Calculated properties

Formula	Symmetry	Case	Functional	Remark	Density of states N(E) averaged over approximately EF ± 0.2 eV [states/eV per atom]
Ni2TiSi6	No. 164	(0001) in-plane biaxial strain of -2%	HSE06	-	0.246
Hf5Os4Co	P4/mmm	+3% biaxial strain in the (001) plane	AM05	doubtful	0.349
SnAgPd	No. 129	-	PBEsol+SOC	-	0.424
Zn2GaIn	Pmma	-	HISS	-	0.295